First-principles data

PW91 predicts that Au (Fm-3m) (+1% biaxial strain in the (001) plane) has an ab-plane ρ × λ of 8.715 10⁻¹⁶ Ω m², a ρ × λ parallel to the c axis of 8.826 10⁻¹⁶ Ω m² and a mean in-plane stress σ∥ (positive = tensile) of -0.037 GPa. HSE06@PBE gives α-B (at p = 2.5 GPa) a theoretical Eg^dir of 2.220 eV. Measurements on B (amorphous) find a smallest direct gap of 1.38 eV (film, from spectral dependence of imaginary permittivity, optical constants). DFT-PBEsol predicts that cubic Co-Cu-Al compound CoCuAl2 (Fm-3m, cubic) (constrained to the RhCuAl2 lattice) has a nearest-neighbor distance averaged over all atoms of 2.571 Å and a ⟨dNN⟩ (Co site, 8-fold coordination) of 2.571 Å. DFT-PBEsol gives orthorhombic ordered Ta0.5Nb0.5W (Pmmm, orthorhombic) (constrained to the TaW2Mo lattice) a softest optical mode frequency at q = 0 (negative if unstable) of 149.8 1/cm.